Q: What does r²SCAN give for HfWN (space group P31m) (+0.8% biaxial strain in the (11-20) plane)?
A: The cell length a is 5.326 Å, the cell length c is 5.009 Å, the D_calc is 15.34 g cm⁻³, the average distance from each atom to its closest neighbor is 2.134 Å, the min. N–1NN distance is 2.069 Å and the longest N bond length in the first coordination shell is 2.239 Å.